DFT results

According to r²SCAN, Sb substituting for Si at the metastable form of the coincidence interface of Si-terminated NiSi2(111) with O-terminated α-quartz SiO2(0001) (most stable site, one solute atom per 0.88 nm², matched at 7:4 surface cells, rotated by 19.1°, SiO2 strained by 2.4% and 2.4%) (remark: an idealized interface, with no sites tried inside the SiO2; the partner has distorted; the clean interface may be only metastable) has a shortest Sb-Ni distance from the solute of 2.53 Å, a shortest Sb-Si distance from the solute of 2.86 Å, a shortest Sb-O distance from the solute of 3.30 Å, a Bader charge of the Sb solute of 0.25 e and a Voronoi volume of the Sb solute of 25.0 Å³.